Simulation summary

r2SCAN gives Rb5NaO2Te in P4/mmm a cell length a of 5.566 Å and a c of 10.37 Å.
HSE06 predicts that MgGaNO in Pca21 has a cell length a of 5.606 Å, a lattice parameter b of 6.446 Å, a c of 5.189 Å, a volumetric mass density of 4.393 g/cm³, an average nearest-neighbor distance of 1.945 Å and a shortest interatomic distance d_min of 1.917 Å.
HSE06 gives lead incorporated on the indium sublattice in potassium sodium indium bromide K2NaInBr4 in P2/m (1 in every 4 substituted) a cell length a of 7.855 Å, a lattice parameter b of 4.603 Å, a c of 8.283 Å, a doped-site bond distance d_avg, averaged over the 6 nearest neighbours of 3.298 Å and a relative change in volume per atom of 0.146 %.
r2SCAN gives Ga2Al2B3P7 in Cm a cell length a of 6.202 Å, a lattice parameter b of 3.581 Å and a c of 20.95 Å.